ordered Mg0.8Cd0.2Se (P3m1, #156); DFT-HSE06; computed least direct gap 2.62 eV; computed band gap with spin-orbit coupling 2.48 eV
orthorhombic SrSnO3 (Pnma); DFT-r2SCAN; formation energy -2.48 eV per atom
Fe3Ge2 (R-3m, #166); DFT-r2SCAN; mean energy of a set of vacancies 1.61 eV
LaAg3S3 (R-3, #148), carriers: electrons; DFT-HSE06; electron mass in HSE06, in the lightest direction 0.24 mₑ; electron mass in HSE06, in the heaviest direction 0.31 mₑ; assured density-of-states mass of the electrons in HSE06 0.27 mₑ; complexity factor of the electrons in HSE06 1; assured complexity factor of the electrons in HSE06 1; least vertical distance from the electrons' band to the next, near its edge, in HSE06 1.38 eV
Ti4ZnGe7 (I-4m2, #119); DFT-r2SCAN; magnetic moment 0.00 μB per atom
SrZrSe3 (Pnma, #62); DD-r2SCANH with spin-orbit coupling; excess of the least direct gap over the band gap by DD-r2SCANH 0.00 eV
ZnInAsSe (R3m); DFT-r2SCAN; electronic permittivity by r2SCAN 9.00
Ca3Pt2Si2 (Pbcm, #57); DFT-r2SCAN; shear modulus 41 GPa; Young's modulus 105 GPa
La3Ni3Si7 (Amm2), (113) surface, no spin; DFT-r2SCAN; surface energy 1.28 J/m²
Zr2Zn3Ga (Fmmm); DFT-r2SCAN; energy of the cheapest swap of two unlike atoms 0.03 eV
Ta5N6 (P63/mcm), (10-12) surface; DFT-r2SCAN (remark: on (10−12), O next to Ta, H to N and Ta); barrier to splitting adsorbed H2O in r2SCAN 0.16 eV; transition-state energy for splitting H2O in r2SCAN -1.113 eV
Bi3Cu4ScW8O32 (P-1, #2); DFT-HSE06; formation energy -1.85 eV per atom